{"compound": "Cu2Ag7", "space_group": "No. 148", "system": "neutral Cu_i, 36-atom cell, Cu-rich growth conditions", "method": "HSE06", "remark": "doubtful: it includes the strain energy of another functional's geometry", "formation energy E_f [eV]": 1.74}
{"compound": "La3P2S", "space_group": "P-3m1", "system": "neutral P vacancy, 54-atom cell, from the pure elements", "method": "r²SCAN+D4+SOC", "remark": "doubtful: it includes the strain energy of another functional's geometry", "formation energy E_f [eV]": 4.31}
{"compound": "Au2CaBaAs2", "space_group": "No. 164", "system": "neutral Ca_Ba, 24-atom host supercell, chemical potentials taken from the elemental phases", "method": "HSE06", "remark": "doubtful: it includes the strain energy of another functional's geometry", "formation energy E_f [eV]": 0.63}
{"compound": "sodium manganese trichloride", "space_group": "No. 148", "system": "neutral V_Mn, 30-atom host supercell, chemical potentials taken from the elemental phases", "method": "r2SCAN", "formation energy E_f [eV]": 4.53}
{"compound": "In6P3As2Sb", "space_group": "No. 1", "system": "neutral V_In (site 6 of 6), 36-atom host supercell, chemical potentials taken from the elemental phases", "method": "SG4", "remark": "doubtful: it includes the strain energy of another functional's geometry", "formation energy E_f [eV]": 2.46}
{"compound": "SnIn4Mg7", "space_group": "No. 164", "system": "neutral V_Mg (site 4 of 4), 48-atom host supercell, chemical potentials taken from the elemental phases", "method": "PBEsol", "remark": "doubtful", "formation energy E_f [eV]": 0.95}
{"compound": "Pd3Se8", "space_group": "No. 148", "system": "neutral O_i, 44-atom host supercell, chemical potentials taken from the elemental phases", "method": "r²SCAN+rVV10", "remark": "doubtful: it includes the strain energy of another functional's geometry", "formation energy E_f [eV]": -0.21}
{"compound": "Cu2AgY5", "space_group": "No. 140", "system": "neutral C_i, 32-atom host supercell, chemical potentials taken from the elemental phases", "method": "r²SCAN+D3(BJ)", "formation energy E_f [eV]": -0.33}
{"compound": "TiWHf2C4", "space_group": "No. 160", "system": "neutral V_C (next to 3 Hf and 3 Ti), 32-atom host supercell, chemical potentials taken from the elemental phases", "method": "r2SCAN", "formation energy E_f [eV]": 1.37}
{"compound": "Al2Cu3Ag", "space_group": "No. 156", "system": "neutral V_Cu (site 3 of 3), 54-atom host supercell, chemical potentials taken from the elemental phases", "method": "PBEsol", "formation energy E_f [eV]": 0.93}
{"compound": "CuPd6Pt", "space_group": "No. 225", "system": "neutral V_Cu, 32-atom host supercell, chemical potentials taken from the elemental phases", "method": "PET-OMAD-S (machine-learned potential)", "formation energy E_f [eV]": 1.40}
{"compound": "MoNb4CN4", "space_group": "No. 156", "system": "neutral V_C, 40-atom host supercell, chemical potentials taken from the elemental phases", "method": "HSE06", "remark": "doubtful: it includes the strain energy of another functional's geometry", "formation energy E_f [eV]": 3.17}
{"compound": "TaNb2MoS8", "space_group": "Cm", "system": "neutral Ta-on-Nb antisite (site 1 of 2), 24-atom cell, from the pure elements", "method": "SevenNet-0 (machine-learned potential)", "remark": "doubtful: it includes the strain energy of another functional's geometry", "formation energy E_f [eV]": -0.10}
{"compound": "SnZnKCs", "space_group": "No. 40", "system": "neutral V_Sn, 32-atom host supercell, chemical potentials taken from the elemental phases", "method": "HSE06", "remark": "doubtful: it includes the strain energy of another functional's geometry", "formation energy E_f [eV]": 2.08}
{"compound": "Cr2TiW2N5", "space_group": "P3m1", "system": "neutral Cr vacancy (site 1 of 2), 40-atom cell, from the pure elements", "method": "r2SCAN", "remark": "doubtful: the cells may be in different spin or electronic states, so their differences needn't come from the stated change", "formation energy E_f [eV]": -3.76}
{"compound": "AuPd6Ba2B", "space_group": "No. 166", "system": "neutral V_B, 40-atom host supercell, chemical potentials taken from the elemental phases", "method": "PBEsol", "remark": "doubtful", "formation energy E_f [eV]": 1.77}